Simulation summary

Compound, Space group, Theory, Result
La2NiPt3Ga4, "P-4m2, No. 115", r2SCAN, "electrons per atom (filled shells, La 5d) 2.0; band centre from the Fermi level (filled shells, La 5d) -2.76 eV; electrons per atom (filled shells, La 4f) 0.2; band centre from the Fermi level (filled shells, La 4f) -1.97 eV; electrons per atom (filled shells, Ni 3d) 8.9; band centre from the Fermi level (filled shells, Ni 3d) -1.66 eV"
Na2TlLaCl6, R3, r²SCAN+rVV10, "electrons per atom (filled shells, Tl 6s) 2.0; band centre from the valence band top (filled shells, Tl 6s) -2.69 eV; electrons per atom (filled shells, Tl 6p) 0.7; electrons per atom (filled shells, La 5d) 1.5; electrons per atom (filled shells, La 4f) 0.2; band centre from the valence band top (filled shells, La 4f) -1.37 eV"
Ti5P2Te4, "R-3m, No. 166", r²SCAN+rVV10, "electrons per atom (filled shells, Te 5p) 4.3; band centre from the Fermi level (filled shells, Te 5p) -3.55 eV"
Cu3AsTe4, "Pmn21, No. 31", r²SCAN+rVV10, "electrons per atom (filled shells, Cu 3d) 9.8; band centre from the Fermi level (filled shells, Cu 3d) -2.79 eV; electrons per atom (filled shells, As 4s) 1.8; band centre from the Fermi level (filled shells, As 4s) -12.01 eV; electrons per atom (filled shells, As 4p) 3.1; band centre from the Fermi level (filled shells, As 4p) -4.67 eV"
NiZr2Se6, "C2/m, No. 12", r²SCAN+rVV10, "electrons per atom (filled shells, Ni 3d) 8.8; band centre from the Fermi level (filled shells, Ni 3d) -1.65 eV; electrons per atom (filled shells, Zr 4d) 2.8; electrons per atom (filled shells, Se 4p) 4.4; band centre from the Fermi level (filled shells, Se 4p) -2.79 eV"
K2Pd3Te4, "Fmmm, No. 69", r²SCAN+rVV10, "electrons per atom (filled shells, K 3p) 6.0; band centre from the valence band top (filled shells, K 3p) -14.97 eV; electrons per atom (filled shells, Pd 4d) 9.3; band centre from the valence band top (filled shells, Pd 4d) -3.07 eV; electrons per atom (filled shells, Te 5s) 1.8; band centre from the valence band top (filled shells, Te 5s) -11.58 eV"
rhombohedral B4C, -, r2SCAN, "electrons per atom (filled shells, B 2p) 2.3; band centre from the valence band top (filled shells, B 2p) -4.52 eV; electrons per atom (filled shells, C 2p) 2.9; band centre from the valence band top (filled shells, C 2p) -6.34 eV"
K2Cr4O13, "Pc, No. 7", r2SCAN, "electrons per atom (filled shells, K 3p) 6.0; band centre from the valence band top (filled shells, K 3p) -10.50 eV; electrons per atom (filled shells, Cr 3d) 3.9; band centre from the valence band top (filled shells, Cr 3d) -3.66 eV; electrons per atom (filled shells, O 2p) 4.6; band centre from the valence band top (filled shells, O 2p) -2.20 eV"
NbAuIn2, "P4/mmm, No. 123", r2SCAN, "electrons per atom (filled shells, In 5p) 2.1; band centre from the Fermi level (filled shells, In 5p) -4.10 eV"
Mg8Pt6Sb, "R-3, No. 148", r2SCAN, "electrons per atom (filled shells, Pt 5d) 9.4; band centre from the Fermi level (filled shells, Pt 5d) -3.21 eV; electrons per atom (filled shells, Sb 5s) 1.7; band centre from the Fermi level (filled shells, Sb 5s) -10.01 eV; electrons per atom (filled shells, Sb 5p) 3.7; band centre from the Fermi level (filled shells, Sb 5p) -4.27 eV"
Ni2FeO2(BO3), Pbam, r²SCAN+U, "electrons per atom (filled shells, O 2p) 5.1; band centre from the valence band top (filled shells, O 2p) -3.88 eV"
Au4Ga3Sb3, "P3m1, No. 156", r2SCAN, "electrons per atom (filled shells, Sb 5s) 1.8; band centre from the Fermi level (filled shells, Sb 5s) -9.30 eV; electrons per atom (filled shells, Sb 5p) 3.3; band centre from the Fermi level (filled shells, Sb 5p) -3.65 eV"
C10H12INO6S, "P1, No. 1", r²SCAN+rVV10, "electrons per atom (filled shells, C 2p) 2.8; band centre from the valence band top (filled shells, C 2p) -4.34 eV; electrons per atom (filled shells, H 1s) 0.7; band centre from the valence band top (filled shells, H 1s) -4.89 eV; electrons per atom (filled shells, O 2p) 4.7; band centre from the valence band top (filled shells, O 2p) -2.73 eV"
TaPdCu, "P-6m2, No. 187", r2SCAN, "electrons per atom (filled shells, Ta 5d) 4.1; band centre from the Fermi level (filled shells, Ta 5d) -2.36 eV; electrons per atom (filled shells, Pd 4d) 9.2; band centre from the Fermi level (filled shells, Pd 4d) -3.65 eV; electrons per atom (filled shells, Cu 3d) 9.7; band centre from the Fermi level (filled shells, Cu 3d) -3.01 eV"
AgCu2IrCl8, "P-1, No. 2", r²SCAN+U, "electrons per atom (filled shells, Ag 4d) 9.6; band centre from the Fermi level (filled shells, Ag 4d) -3.24 eV; electrons per atom (filled shells, Cu 3d) 9.7; band centre from the Fermi level (filled shells, Cu 3d) -2.00 eV; electrons per atom (filled shells, Ir 5d) 7.2; band centre from the Fermi level (filled shells, Ir 5d) -3.00 eV"
Sr3Ni4Ir2, "C2/m, No. 12", r2SCAN, "electrons per atom (filled shells, Ni 3d) 8.9; band centre from the Fermi level (filled shells, Ni 3d) -1.84 eV; electrons per atom (filled shells, Ir 5d) 8.3; band centre from the Fermi level (filled shells, Ir 5d) -2.71 eV"
Mg2In3Ga4, "P-1, No. 2", r2SCAN, "electrons per atom (filled shells, Ga 4p) 2.4; band centre from the Fermi level (filled shells, Ga 4p) -3.52 eV"
Y4Mg, "R-3m, No. 166", r2SCAN, "electrons per atom (filled shells, Y 4d) 2.1; band centre from the Fermi level (filled shells, Y 4d) -1.02 eV"
HfAg4, "I4/m, No. 87", r2SCAN, "electrons per atom (filled shells, Hf 5d) 3.2; band centre from the Fermi level (filled shells, Hf 5d) -2.88 eV; electrons per atom (filled shells, Ag 4d) 9.8; band centre from the Fermi level (filled shells, Ag 4d) -5.68 eV"
MnPd5In4, "P4/mmm, No. 123", r2SCAN, "electrons per atom (filled shells, In 5p) 2.1; band centre from the Fermi level (filled shells, In 5p) -3.89 eV"
NaCoFeF6, "P-31c, No. 163", r²SCAN+U, "electrons per atom (filled shells, Co 3d) 7.1; band centre from the valence band top (filled shells, Co 3d) -2.03 eV; electrons per atom (filled shells, Fe 3d) 5.5; band centre from the valence band top (filled shells, Fe 3d) -6.52 eV; electrons per atom (filled shells, F 2p) 5.7; band centre from the valence band top (filled shells, F 2p) -3.70 eV"
SrZnP14, "Pnma, No. 62", r2SCAN, "electrons per atom (filled shells, Zn 3d) 10; band centre from the valence band top (filled shells, Zn 3d) -6.78 eV; electrons per atom (filled shells, P 3p) 3.5; band centre from the valence band top (filled shells, P 3p) -3.91 eV"
Rh4SnAs3, "Imm2, No. 44", r2SCAN, "electrons per atom (filled shells, Rh 4d) 8.3; band centre from the Fermi level (filled shells, Rh 4d) -3.02 eV; electrons per atom (filled shells, Sn 5s) 1.4; band centre from the Fermi level (filled shells, Sn 5s) -7.90 eV; electrons per atom (filled shells, Sn 5p) 2.4; band centre from the Fermi level (filled shells, Sn 5p) -3.55 eV"
Ba12Pt2Bi5, C2/m, r²SCAN+rVV10, "electrons per atom (filled shells, Ba 5p) 6.0; band centre from the Fermi level (filled shells, Ba 5p) -14.49 eV; electrons per atom (filled shells, Pt 5d) 9.5; band centre from the Fermi level (filled shells, Pt 5d) -3.19 eV; electrons per atom (filled shells, Bi 6s) 1.9; band centre from the Fermi level (filled shells, Bi 6s) -10.37 eV"